We ran r²SCAN with HSE06 band edges on Sn on Ga's site in Ba4Ga2O7 [P21/c] (site 4e at 0.07 0.07 0.2) (remark: further charges may be stable) and found that its 300 K emission peak width (FWHM) for capture of a VBM hole by the -1 charge state is 0.65 eV.